Formula, Symmetry, Method, Remark, Net moment [μB per atom]
Ti2Ge2Nb2N3, "P-3m1, no. 164", r²SCAN, -, 0.00
MnFeOsIr, "P2_1/m, no. 11", r²SCAN, -, 0.01
LuMgScTiO6, R-3, r²SCAN, -, 0.00
RbTh2P3, "P-3m1, no. 164", HSEsol, -, 0.00
Ca2Ni3O8, "C2/m, no. 12", r²SCAN+U+rVV10, -, 0.00
MnRuIrSn, "P4_2/mmc, no. 131", r²SCAN, -, 0.00
Co2CuIn7, I4/mmm, r²SCAN+rVV10, -, 0.00
lead hafnate, "R3c, no. 161", r²SCAN, -, 0.00
CuAl3P2Se2, "P-4m2, no. 115", r²SCAN+rVV10, -, 0.00
Mn2FeN3, P63/mmc, r²SCAN, -, 0.00
Be2GaSi2N5, "P2_1, no. 4", r²SCAN, -, 0.00
Ti6Al4N3, "R-3m, no. 166", r²SCAN, -, 0.00
Sr2VSbO6, Pna21, HSE, -, 0.00
Mg12Zn7Al2, "P-3, no. 147", r²SCAN, -, 0.00
RhPtAs, "Fm-3m, no. 225", r²SCAN+rVV10, -, 0.00
Rb2CaH2F2, "I4/mmm, no. 139", r²SCAN+rVV10, -, 0.00
TiO2-II, Pbcn, r²SCAN, -, 0.00
Ti2VB8, "C2/m, no. 12", r²SCAN, -, 0.00
CsLiZnGeP4, I-4, r²SCAN+rVV10, -, 0.00
Rh2O3(II)-type indium(III) oxide, -, r²SCAN+rVV10, -, 0.00
ThSi2-type barium digermanide, -, r²SCAN, -, 0.00
Ga3AsP2, "Cmc2_1, no. 36", HSE06+D3, -, 0.00
La23TcO25(O2)11F, Pm, r²SCAN, the magnetic order is undecided, 0.04
KEuCo4P4, "Cmmm, no. 65", r²SCAN, the magnetic order is undecided, 0.84
AlB3C3, "R-3c, no. 167", r²SCAN, -, 0.00
Ti28Au12Si2C21, "P-3, no. 147", r²SCAN, -, 0.00
Bi8Ge3O18, "P1, no. 1", r²SCAN, -, 0.00
zirconium titanate, "C2/c, no. 15", r²SCAN, -, 0.00
pyrochlore Y2Pt2O7, -, r²SCAN, -, 0.00
TlFe(CO3)(SeO3), "P1, no. 1", r²SCAN+U+rVV10, -, 0.00
(H3O)NH4Ge2Cl6, "R3, no. 146", r²SCAN+rVV10, -, 0.00
NaY2Al7C7, "P-3m1, no. 164", r²SCAN, -, 0.00